Simulation summary

[DFT (r2SCAN)] beta-VO(PO4) (space group #62): highest polar LO phonon frequency = 1199 cm^-1